With PBEsol ΔSCF on r2SCAN+rVV10 geometries, we obtain for a surface Co atom (bonded to 9 Co, and to Al of the adsorbate; level with the adsorbate-free surface's top heavy atom; one of 3 alike) beside reacted AlHMe2 (split into CH3Al (on Co), H (on Co) and CH3 (on Co)) on pristine cobalt (0001) substrate (coverage 1.19 × 10¹⁴ cm⁻²) (remark: its lab check passed, but had no case like this; other products may be lower; about the mean of a spin-split line) a Co 2p3/2 binding energy shift relative to the substrate peak of -0.13 eV.